Calculated properties

formula	space group	system	theory	remark	result
TiAl	P4/mmm	interstitial N, under 1 bar each of NH3 and H2, if no compound forms	RPBE on rescaled r2SCAN geometries	not checked against measurements; run without spin, though r2SCAN would give the crystal moments; beyond the dilute limit, so only a formal value	base-10 logarithm of the solid solubility of nitrogen at 100 °C in atoms per matrix atom 16.8; base-10 logarithm of the solid solubility of nitrogen at 400 °C in atoms per matrix atom 9.7; base-10 logarithm of the solid solubility of nitrogen at 800 °C in atoms per matrix atom 6.6
clean m-HfO2(001)	-	F atom (in F5W; bonded to W; one of 2 alike) of reacted WF6 (split into F5OW (with O from the slab, on Hf) and F (on Hf)), θ = 0.95 nm⁻²	r2SCAN ΔSCF on r2SCAN+rVV10 geometries	not checked against measurements; the surface is metastable, as it has a lower form; other products may be lower; less sure, as electrons probably drifted into a level that the hole pulls down	F 1s core-level shift with respect to W-bound F in gaseous WF6 -1.11 eV; final-state term of ΔBE(F 1s) vs. gas-phase WF6 (reference F bonded to W) -1.28 eV
5-layer stack of WSe2 in AbA CaC BcB CbC BaB stacking	-	stacking written from the bottom layer up, anion sites capitalized	HSE06 on r2SCAN+rVV10 geometries	not checked against measurements	valence band maximum at the Γ point with respect to the top-surface vacuum level -5.262 eV; fraction of the VBM state localized on layer 1 from the bottom 12 %; fraction of the VBM state localized on layer 2 from the bottom 37 %; fraction of the VBM state localized on layer 3 from the bottom 32 %; fraction of the VBM state localized on layer 4 from the bottom 16 %; fraction of the VBM state localized on layer 5 from the bottom 3 %
bcc Mo(110) / Sc-terminated C15 Al2Sc(111) junction	-	bottom-to-top order, commensurate at 14:4 surface unit cells, ≤1.9% strain, close-packed directions aligned	LAK + Landauer transport	the same calculation in r2SCAN missed its lab check on sharp joins of pure metals; an idealized interface	resistance-area product 2.00 fΩ m²; electron reflection coefficient R (mean), bottom Mo side incidence 73.3 %; averaged electron reflection probability from the overlying Al2Sc side 45.7 %; Landauer–Büttiker conductance per unit area 0.2968 ×10¹⁵ S/m²
single gas-phase pair of neutral C and Tc atoms	-	lowest state found, referenced to the free atoms	scalar-relativistic r2SCAN	not checked against measurements	pair potential V(r) at r = 0.15 Å 8533.4 eV; pair potential V(r) at r = 0.2 Å 5020.2 eV; pair potential V(r) at r = 0.25 Å 3215.2 eV; pair potential V(r) at r = 0.3 Å 2119.3 eV; pair potential V(r) at r = 0.35 Å 1439.9 eV; pair potential V(r) at r = 0.4 Å 1009.5 eV
NH2NH* dissociation to NHNH* + H* at the (111) surface of molybdenum	-	-	optB88-vdW//rev-vdW-DF2	the same calculation in rev-vdW-DF2 missed its lab check	activation energy (E_a) relative to the adsorbed reactant state 0.88 eV
the product complex of the gas-phase abstraction MoO2Cl2 + SiH3 → MoO2Cl + SiH3Cl	-	doublet	ωB97X-D3(BJ)	-	Mo–Cl distance (bond broken in the reaction) 2.50 angstrom; Mayer bond order of the reaction's scissile Mo–Cl bond 0.44; Si-Cl internuclear distance for the bond formed in going from reactants to products 2.14 angstrom; bond order (Mayer) of the Si–Cl bond formed on going from reactants to products 0.85
gaseous Mo(NH2)3⁺	-	triplet, cation of: triamidomolybdenum	ωB97M-V//ωB97X-D3(BJ)	the singlet is spin-contaminated, so the true gap is probably about twice this	singlet–triplet splitting ΔE_ST (singlet minus triplet, no ZPE) 0.30 eV
gas-phase formation of GaClF2 and SiH2ClF from GaF3 and SiH2Cl2 via ligand exchange	-	-	CCSD(T)//ωB97X-D3(BJ)	not checked against measurements; its basis overbinds saddles with such heavy atoms, so the barrier is probably too low	enthalpy of the singlet transition state relative to the separated reactants at 298 K -30.2 kJ/mol
TiN(001)/monoclinic HfO2(010)/TiN(001) capacitor with excess oxygen (3.7 atoms/nm²)	-	mean line of the regular N atoms inside the electrode in a stack	LAK ΔSCF on r2SCAN geometries	one small model of the interface	E_B(N 1s) relative to E_F, calibrated to one measured peak 397.10 eV
SiC	F-43m	in shear on (111) along [1-10], other stresses relaxed	r2SCAN	-	elastic strain energy per atom at a shear strain of 42% 687.9 meV atom⁻¹
single iridium atom substituted into the copper lattice 4.1 Å beneath the (111) face	-	-	BEEF-vdW on rescaled rev-vdW-DF2 geometries	the same calculation in rev-vdW-DF2 missed its lab check on pure metals	substitutional formation energy E_form (Ir supplied by solid iridium, Cu removed to solid copper) 0.19 eV